First-principles data

When Rb2TeCl4Br2 (I4/mmm) (-1.6% axial strain in the [110] direction) is calculated with GGA-PBEsol, the orientationally averaged effective hole mass (harmonic average) is 1.274 m₀, the E_strain is 0.540 meV atom⁻¹ and the uniaxial normal stress (compression negative) is -0.226 GPa. When K3TaSeTe3 (R3m) (+1% uniaxial strain along [0001]) is calculated with revM11, the computed electronic band gap is 6.3 eV.